First-principles data

* Lu₃YS₈ in P1: DFT-PBEsol E_form -1.8 eV atom⁻¹
* ordered Hg₀.₂₅Zn₀.₇₅Te in R3m: DFT-r2SCAN calculated Eg^dir 0.796 eV
* K₄IClBr₂ in I4̄, +2.25% biaxial strain in the (001) plane: DFT-HSE06 calculated VBM–CBM gap 5.0 eV
* Mg₂Ba₂P₂O in I4/mmm: DFT-PBEsol calculated VBM–CBM gap 0.3 eV